Formula  Case  Functional  WF [eV]
HfAu4Ga  (100) film, about 7 Å thick ({110} on the underlying tetragonal axes), with Pd for the outermost Au  r2SCAN  4.4